First-principles data

Pu4BiN3 (space group Pm-3m) by DFT-HSE06 => calculated E_g 0.00 eV
CsKTeF6 (space group P312) by DFT-HSE06 => calculated minimum direct band gap 5.410 eV, median optical transition energy E_med 11.96 eV
ordered Pb₃Cd₂Se₂Te₀.₅S₂.₅ (space group Pm, No. 6), -4.5% uniaxial strain along [100], other dimensions held by LC-ωPBE => calculated minimum direct band gap 4.405 eV
VCd₃ (space group Pm3̄m, No. 221), on the lattice of NbCd3 by MS0 => density of states within about 0.2 eV of the Fermi energy 0.579 states/eV per atom, average Fermi velocity 5.010 10⁵ m/s, spin polarization near the Fermi level -25.87 %, maximum spin magnetic moment on a single atom 2.001 μB
SnS₂O₈ (space group C2/m, No. 12) by rev-vdW-DF2 => lowest photon energy hν with α ≥ 10 μm⁻¹ 3.866 eV, optical reflectivity at a wavelength of 589 nm 8.818 %, optical constant n at 589 nm 1.845, k at 589 nm 0.000, optical constant n at 193 nm 1.973, k at 193 nm 0.271
defect chalcopyrite mercury gallium selenide (space group I4̄, No. 82), +3% uniaxial strain along [001], other dimensions held by GLLB-SC => calculated E_g 1.79 eV; vs experimental value: unstrained HgGa2Se4 (I-4): band gap 1.95 eV (300 K, unpolarized, optical absorption)
TaV3Pd4 (space group Pmm2) by DFT-PBEsol => density of states within about 0.2 eV of the Fermi energy 0.874 states/eV per atom
AuS2Cl (space group C2221), +1% uniaxial strain along [100], other dimensions held by PBEsol+D3 => hole effective mass (harmonic mean over directions) 1.570 m_e